DFT results

## Ag2In2SSe3 [C2], -2.25% uniaxial strain along [100]
PET-MAD-S 1.6 (machine-learned potential) results
mean atomic volume: 26.7 Å³ per atom

## GaAl7As8 [C2/m], -2.25% uniaxial strain along [100]
PET-OMAD-S (machine-learned potential) results
strain energy per atom: 3.650 meV per atom
applied uniaxial stress (σ > 0 for tension): -3.033 GPa

## NaNbN2 [R-3m], +2% uniaxial strain along [1-100]
optB88-vdW results
strain energy per atom: 5.393 meV per atom
applied uniaxial stress (σ > 0 for tension): 7.091 GPa

## AlInYN3 [#12]
GGA-PBEsol results
electron effective mass m*: 0.17 m_0